Simulation summary

compound & symmetry & case & method & remark & result \\
\hline
Ge6SSeTe4 & Cm, no. 8 & - & GGA-PBEsol & - & density of states N(E) averaged over approximately E_F ± 0.4 eV 0.170 states/eV per atom \\
Sc9Pd11 & I4/m, no. 87 & 4 GPa & r²SCAN+rVV10 & - & density of states N(E) averaged over approximately E_F ± 0.4 eV 0.589 states/eV per atom \\
NbPt3S8 & P-3m1, no. 164 & biaxial ε_∥ = +2.4%, (0001) plane & GFN1-xTB (tight binding) & doubtful: it relaxed to a cell whose proportions differ from the given one's by over 8% & density of states N(E) averaged over approximately E_F ± 0.4 eV 0.620 states/eV per atom; elastic strain energy 5.319 meV/atom; mean in-plane stress (negative in compression) 2.126 GPa \\
Ti3Nb2V2N7 & R3m, no. 160 & biaxial ε_∥ = +2.25%, (0001) plane & GGA-PBEsol & - & density of states N(E) averaged over approximately E_F ± 0.4 eV 0.599 states/eV per atom; mean in-plane stress (negative in compression) 10.32 GPa \\